Calculated properties

r2SCAN meta-GGA run on Bi1 Na2 Np1 O6 (P21/c, no. 14) finished: Bi 6s electron count per atom (filled states) = 1.8, centroid of the occupied Bi 6s PDOS (E_VBM = 0) = -8.27 eV, Bi 6p electron count per atom (filled states) = 1.2, centroid of the occupied Bi 6p PDOS (E_VBM = 0) = -4.31 eV, Np 6d electron count per atom (filled states) = 1.8, centroid of the occupied Np 6d PDOS (E_VBM = 0) = -4.00 eV
r2SCAN meta-GGA run on As2 H1 K1 O6 (P21/c, no. 14) finished: K 3p electron count per atom (filled states) = 6.0, centroid of the occupied K 3p PDOS (E_VBM = 0) = -10.55 eV, H 1s electron count per atom (filled states) = 0.3, centroid of the occupied H 1s PDOS (E_VBM = 0) = -6.12 eV, As 4s electron count per atom (filled states) = 0.6, centroid of the occupied As 4s PDOS (E_VBM = 0) = -9.26 eV
r2SCAN meta-GGA run on Cr2 Mg1 Pd8 (C2/m, no. 12) finished: Cr 3d electron count per atom (filled states) = 4.8, normalized first moment of the occupied Cr 3d projected density of states about EF = -1.81 eV, Pd 4d electron count per atom (filled states) = 9.4, normalized first moment of the occupied Pd 4d projected density of states about EF = -2.73 eV
r²SCAN+U run on perovskite manganese titanate finished: Mn 3d electron count per atom (filled states) = 5.2, centroid of the occupied Mn 3d PDOS (E_VBM = 0) = -2.18 eV, Ti 3d electron count per atom (filled states) = 1.9, centroid of the occupied Ti 3d PDOS (E_VBM = 0) = -4.17 eV, O 2p electron count per atom (filled states) = 5.0, centroid of the occupied O 2p PDOS (E_VBM = 0) = -3.34 eV
r2SCAN meta-GGA run on Au1 Ga2 La1 Pt1 (P4/nmm, no. 129) finished: La 5d electron count per atom (filled states) = 2.0, normalized first moment of the occupied La 5d projected density of states about EF = -2.70 eV, La 4f electron count per atom (filled states) = 0.2, normalized first moment of the occupied La 4f projected density of states about EF = -2.05 eV, Pt 5d electron count per atom (filled states) = 9.0, normalized first moment of the occupied Pt 5d projected density of states about EF = -3.54 eV
r²SCAN+U+rVV10 run on Cr(NH3)4(OH)Cl2·2H2O (P-1, no. 2) finished: N 2p electron count per atom (filled states) = 4.3, centroid of the occupied N 2p PDOS (E_VBM = 0) = -5.37 eV, H 1s electron count per atom (filled states) = 0.4, centroid of the occupied H 1s PDOS (E_VBM = 0) = -6.69 eV, Cr 3d electron count per atom (filled states) = 4.1, centroid of the occupied Cr 3d PDOS (E_VBM = 0) = -1.63 eV
r2SCAN meta-GGA run on Na2TiSi4O11·2H2O (P4212, no. 90) finished: O 2p electron count per atom (filled states) = 5.1, centroid of the occupied O 2p PDOS (E_VBM = 0) = -2.57 eV
r2SCAN meta-GGA run on Y2MgS4 (Cmc21) finished: Y 4d electron count per atom (filled states) = 1.7, S 3p electron count per atom (filled states) = 4.9, centroid of the occupied S 3p PDOS (E_VBM = 0) = -2.10 eV
r²SCAN+rVV10 run on Ba2AuZrS5 (Cmc21) finished: Ba 5p electron count per atom (filled states) = 6.0, normalized first moment of the occupied Ba 5p projected density of states about EF = -12.39 eV, Au 5d electron count per atom (filled states) = 9.4, normalized first moment of the occupied Au 5d projected density of states about EF = -3.84 eV, Zr 4d electron count per atom (filled states) = 2.6, S 3p electron count per atom (filled states) = 5.0
r2SCAN meta-GGA run on As2 O8 Ra1 Ti1 (C2/m, no. 12) finished: O 2p electron count per atom (filled states) = 5.0, centroid of the occupied O 2p PDOS (E_VBM = 0) = -2.10 eV
r²SCAN+rVV10 run on In6 Pd1 Sb2 (P-62m, no. 189) finished: Pd 4d electron count per atom (filled states) = 9.3, normalized first moment of the occupied Pd 4d projected density of states about EF = -3.54 eV, In 5s electron count per atom (filled states) = 1.3, normalized first moment of the occupied In 5s projected density of states about EF = -4.70 eV, In 5p electron count per atom (filled states) = 1.7, normalized first moment of the occupied In 5p projected density of states about EF = -4.03 eV
r2SCAN meta-GGA run on KPdF4 (Cmcm) finished: K 3p electron count per atom (filled states) = 6.0, centroid of the occupied K 3p PDOS (E_VBM = 0) = -11.42 eV, Pd 4d electron count per atom (filled states) = 7.9, centroid of the occupied Pd 4d PDOS (E_VBM = 0) = -3.11 eV, F 2p electron count per atom (filled states) = 5.6, centroid of the occupied F 2p PDOS (E_VBM = 0) = -4.00 eV
r2SCAN meta-GGA run on Ag1 Ni1 Sn2 (P-3m1, no. 164) finished: Ni 3d electron count per atom (filled states) = 8.9, normalized first moment of the occupied Ni 3d projected density of states about EF = -1.95 eV, Ag 4d electron count per atom (filled states) = 9.8, normalized first moment of the occupied Ag 4d projected density of states about EF = -5.20 eV, Sn 5s electron count per atom (filled states) = 1.6, normalized first moment of the occupied Sn 5s projected density of states about EF = -7.33 eV
r²SCAN+rVV10 run on Br6 Cs1 Sn1 Y1 (P312, no. 149) finished: Br 4p electron count per atom (filled states) = 5.4, centroid of the occupied Br 4p PDOS (E_VBM = 0) = -2.12 eV
r2SCAN meta-GGA run on Fe4 Sb12 Yb1 (Im-3, no. 204) finished: Yb 5d electron count per atom (filled states) = 1.9, Yb 4f electron count per atom (filled states) = 13.8, normalized first moment of the occupied Yb 4f projected density of states about EF = -0.37 eV, Fe 3d electron count per atom (filled states) = 7.0, normalized first moment of the occupied Fe 3d projected density of states about EF = -1.79 eV, Sb 5s electron count per atom (filled states) = 1.7
r²SCAN+rVV10 run on Au4 Br3 Cs8 H1 (R-3m, no. 166) finished: Cs 5p electron count per atom (filled states) = 6.0, centroid of the occupied Cs 5p PDOS (E_VBM = 0) = -8.26 eV, Au 5d electron count per atom (filled states) = 10, centroid of the occupied Au 5d PDOS (E_VBM = 0) = -2.01 eV, H 1s electron count per atom (filled states) = 1.6, centroid of the occupied H 1s PDOS (E_VBM = 0) = -0.18 eV
r²SCAN+rVV10 run on C14H28N12O10 (P-1, no. 2) finished: N 2p electron count per atom (filled states) = 4.0, centroid of the occupied N 2p PDOS (E_VBM = 0) = -4.62 eV
r2SCAN meta-GGA run on H4 K1 Rb1 Zn1 (Cmcm, no. 63) finished: H 1s electron count per atom (filled states) = 1.6, centroid of the occupied H 1s PDOS (E_VBM = 0) = -1.54 eV
r2SCAN meta-GGA run on Ga1 Nb1 V4 (Cmmm, no. 65) finished: Nb 4d electron count per atom (filled states) = 4.5, normalized first moment of the occupied Nb 4d projected density of states about EF = -2.11 eV, V 3d electron count per atom (filled states) = 3.9, normalized first moment of the occupied V 3d projected density of states about EF = -1.73 eV, Ga 4s electron count per atom (filled states) = 1.2, normalized first moment of the occupied Ga 4s projected density of states about EF = -7.33 eV
r²SCAN+U run on Ba1 Mo1 Np1 O6 (C2, no. 5) finished: Ba 5p electron count per atom (filled states) = 5.9, centroid of the occupied Ba 5p PDOS (E_VBM = 0) = -11.82 eV, Np 6d electron count per atom (filled states) = 1.6, centroid of the occupied Np 6d PDOS (E_VBM = 0) = -4.86 eV, Np 5f electron count per atom (filled states) = 3.6, centroid of the occupied Np 5f PDOS (E_VBM = 0) = -2.69 eV
r2SCAN meta-GGA run on Sc4NiPd2Zn (R-3m) finished: Sc 3d electron count per atom (filled states) = 1.9, normalized first moment of the occupied Sc 3d projected density of states about EF = -2.12 eV, Ni 3d electron count per atom (filled states) = 8.9, normalized first moment of the occupied Ni 3d projected density of states about EF = -1.96 eV, Pd 4d electron count per atom (filled states) = 9.3, normalized first moment of the occupied Pd 4d projected density of states about EF = -3.77 eV
r2SCAN meta-GGA run on La2CoRu (P21/m) finished: Ru 4d electron count per atom (filled states) = 7.4, normalized first moment of the occupied Ru 4d projected density of states about EF = -2.08 eV
r2SCAN meta-GGA run on strontium orthostannate (Sr2SnO4) (P42/ncm, no. 138) finished: Sn 5s electron count per atom (filled states) = 0.6, centroid of the occupied Sn 5s PDOS (E_VBM = 0) = -6.18 eV, Sn 5p electron count per atom (filled states) = 0.9, centroid of the occupied Sn 5p PDOS (E_VBM = 0) = -3.38 eV, O 2p electron count per atom (filled states) = 5.2, centroid of the occupied O 2p PDOS (E_VBM = 0) = -1.38 eV
r2SCAN meta-GGA run on La4 Pd2 Sn5 (C2/m, no. 12) finished: Sn 5s electron count per atom (filled states) = 1.4, normalized first moment of the occupied Sn 5s projected density of states about EF = -7.32 eV, Sn 5p electron count per atom (filled states) = 2.7, normalized first moment of the occupied Sn 5p projected density of states about EF = -2.22 eV